Simulation summary

Crystal	Space group	Case	Method	Substitution energy E_sub [eV]
BaO6Cl2	Fdd2, No. 43	N dopant on an O site (site 2 of 3), 1 out of 24	r2SCAN+D3(BJ)	4.37
W6PtNi	P4/mmm, No. 123	Fe dopant on a Ni site, 1 out of 4	r2SCAN meta-GGA	0.69
Mg2Zn5O7	C2/m	Cd substituting for Zn (site 1 of 3), 1 in 15	DFT (PBEsol)	1.06
Mg4CuIn	C2/c, No. 15	Zn dopant on a Mg site (13-fold site), 1 out of 16	DFT (PBEsol)	0.38